DFT results

| crystal | space group | system | theory | remark | result | experiment |
|---|---|---|---|---|---|---|
| Ga6AlP6As | R3m | Hg substituting for Ga (site 3 of 6), 1 in 18 | DFT-PBEsol | - | energy of substitution 1.65 eV | - |
| A15 niobium-tin | - | Y_Nb defect, 1 of 24 replaced | AM05 | doubtful: it includes the strain energy of another functional's geometry | energy of substitution 0.89 eV | - |
| La2MgMnO6 | R-3, rhombohedral | (11-20) face, film 5.5 angstroms in thickness | DFT-PBEsol | - | net magnetic moment μ 0.30 μ_B/atom | - |
| Sr2Ni6Sn | C2/m | - | SG4 | - | DOS within ~0.4 eV of EF 1.133 states/eV per atom | - |
| tetragonal copper cadmium germanium selenide | - | Ga_Cu defect, 1 of 8 replaced | DFT-HSE06 | doubtful: it includes the strain energy of another functional's geometry | energy of substitution 1.63 eV | - |
| Pd5Au2Te | C2/m | - | DFT-r2SCAN | - | DOS within ~0.4 eV of EF 0.593 states/eV per atom | - |
| Ca2PtPd | P4/mmm | - | r²SCAN+rVV10 | - | DOS within ~0.4 eV of EF 0.282 states/eV per atom | - |
| 3R-silver indium oxide | - | Sb_In defect, 14.3% Sb substitution | DFT-HSE06 | - | theoretical maximum bandgap in the neighbourhood of the Fermi energy 0.896 eV; theoretical occupied-unoccupied gap 0.896 eV | undoped AgInO2 (R-3m): band gap = 2.0 eV |
| Mg3Y3Cu2Ga | P-62m | - | DFT-r2SCAN | - | DOS within ~0.4 eV of EF 0.673 states/eV per atom | - |
| Ge2Si7Sn5 | Cm, monoclinic | V_Si^{0} defect (site 1 of 7), 42 atoms per supercell, pure elements as reference | PET-OMat-S (machine-learned potential) | - | ΔEf 1.30 eV | - |
| Rb2IrO2F4 | C2/m | - | DFT-HSE06 | - | net magnetic moment μ 0.11 μ_B/atom | - |
| FeTa3W2 | P4/mmm, tetragonal | V_Fe^{0} defect, 24 atoms per supercell, pure elements as reference | r²SCAN+rVV10 | - | ΔEf 2.42 eV | - |
| CdHg2Se2Te | Cmc2_1, orthorhombic | - | DFT (LDA) | doubtful: it includes the strain energy of another functional's geometry | E_f -0.25 eV per atom | - |
| Sc3AsTe2 | C2/c | (010) surface, 18.0 Å film | optB88-vdW | - | workfunction 3.67 eV | - |
| Ru2PtGa3 | P4/mmm | (101) surface, 8.6 Å film | WC | - | DOS within ~0.2 eV of EF 0.570 states/eV per atom | - |
| Al6Nb2Rh3W | Cmmm, orthorhombic | - | MS-PBEl | - | E_f -0.67 eV per atom | - |
| AsPd8Zn2 | Immm, orthorhombic | - | DFT-HSE06 | - | DOS within ~0.4 eV of EF 0.259 states/eV per atom | - |
| Al3MoSc2Ti2 | F222, orthorhombic | - | DFT-HSE06 | doubtful: the average over energy may be far from the value at the Fermi level itself, and can even change the other way | DOS within ~0.4 eV of EF 0.379 states/eV per atom | - |
| rock-salt SnSe | Fm-3m | Ti substituting for Sn, 1 in 16 | DFT-PBEsol | doubtful | net spin magnetic moment per cell 0.316 μ_B; largest on-site spin moment 0.370 μ_B | - |
| L10 IrV | - | Al_V defect, 1 of 16 replaced | r²SCAN+SOC | doubtful: it includes the strain energy of another functional's geometry | energy of substitution -0.54 eV | - |
| BaSrGeS4 | P21/m | - | DFT-PBEsol | - | E_f -1.51 eV per atom | - |
| ordered AlAs0.25Sb0.75 | I-42m, tetragonal | As_Al^{0} defect (site 2 of 2), supercell of 32 atoms | DFT-r2SCAN | - | mean radial displacement of the defect's first coordination shell (positive outward) 0.126 angstrom; greatest distance moved by any host atom 0.275 angstrom | - |
| CuGe6Y2 | Amm2, orthorhombic | - | DFT-r2SCAN | doubtful: it includes the strain energy of another functional's geometry | E_f -0.44 eV per atom | - |
| GaMgNiRu | F-43m, cubic | (110) face, film 8.4 angstroms in thickness | BEEF-vdW | doubtful: it includes the strain energy of another functional's geometry | surface energy per unit area 1.55 J m⁻² | - |